Calculated properties

PBEsol predicts that P21/c monoclinic HfO2 with cation-site V (6.25%) and anion-site N (3.12%) (stress-free, one quasi-random Hf30V2O62N2 cell) (remark: not checked against measurements) has an energy relative to the polar orthorhombic Pca2_1 phase of -65.9 meV per formula unit.
r²SCAN+rVV10 gives Mo-doped antipolar o-ZrO2 (Pbca) with 12.5% Mo and 6.25% compensating vacancies, both as fractions of the cation sites (stress-free, one quasi-random Zr26Mo4O64 cell) (remark: not checked against measurements) an energy relative to the polar orthorhombic Pca2_1 phase of 17.5 meV per formula unit.